First-principles data

Within DFT-LDA, Ru5Ge (space group P-3m1) is found to have a DOS near EF (about ±0.2 eV) of 1.124 states/eV per atom. Within HISS, SnFe₃Ge₂ (space group P6/mmm) is found to have a DOS near EF (about ±0.2 eV) of 0.261 states/eV per atom, a spin polarization near EF of 5.30 % and a maximum site-projected spin moment of 2.959 μ_B. Within DFT (PBEsol), ordered Mg₀.₅Zn₀.₅Hf₂In₃ (space group C2/m) is found to have a longitudinal sound velocity vl (polycrystalline) of 4.070 km/s, a shear sound speed (polycrystalline) of 2.303 km/s and a ΘD (elastic) of 279.2 K. Ba2MgCdAu4Zn4 (space group C2/m) was studied in vdW-DF3-opt1, where its calculated bandgap energy equals 0.0 eV.